compound & space group & case & theory & remark & defect formation enthalpy ΔH$_f$ [eV] \\
\hline
Zr$_3$Nb$_2$Sn$_3$ & P6$_3$/mcm, #193 & neutral Sn interstitial, 32-atom supercell, referenced to the pure elements & DFT-LDA & doubtful: it includes the strain energy of another functional's geometry & -1.02 \\
NbAuAl & I4mm, #107 & neutral Au monovacancy, 27-atom supercell, referenced to the pure elements & DFT-LDA & doubtful: it includes the strain energy of another functional's geometry & 1.52 \\
ordered GaTe$_{0.375}$Se$_{0.125}$S$_{0.5}$ & P1, #1 & neutral Te interstitial, 32-atom supercell, referenced to the pure elements & r2SCAN+D4 & - & 1.98 \\
Ti8C5O3 & R-3m & neutral Ti vacancy (next to 4 C and 2 O), 32-atom cell, from the pure elements & vdW-DF-cx & doubtful: it includes the strain energy of another functional's geometry & 5.39 \\
huntite-type YbAl$_3$B$_4$O$_{12}$ & - & neutral B monovacancy (site 1 of 2), 40-atom supercell, referenced to the pure elements & DFT (PBEsol) & - & 11.22 \\
AgIn3 & Pm-3m & neutral Ag-on-In antisite (8-fold site), 24-atom cell, In-rich & r2SCAN meta-GGA & doubtful & -0.05 \\
ordered Mg$_{0.875}$Zn$_{0.125}$O & Cm, #8 & neutral O monovacancy (site 2 of 8), 32-atom supercell, referenced to the pure elements & MACE-MPA-0 (machine-learned potential) & - & 5.89 \\
Cd$_4$SnS$_4$Se & Cm, #8 & neutral Cd monovacancy (site 4 of 4), 30-atom supercell, referenced to the pure elements & MACE-MPA-0 (machine-learned potential) & - & 1.10 \\